Simulation summary

formula & symmetry & functional & result \\
\hline
monoclinic ordered In$_{0.5}$Ga$_{0.25}$Al$_{0.25}$Te & C2 & r2SCAN+rVV10 & mean Bader effective charge Q$_{B}$ of In 0.53 e; mean Bader effective charge Q$_{B}$ of Ga 0.66 e; mean Bader effective charge Q$_{B}$ of Al 1.93 e; mean Bader effective charge Q$_{B}$ of Te -0.91 e \\
KClO2 & Cmcm & r2SCAN meta-GGA & mean Bader effective charge Q$_{B}$ of K 0.88 e; mean Bader effective charge Q$_{B}$ of Cl 0.94 e; mean Bader effective charge Q$_{B}$ of O -0.91 e \\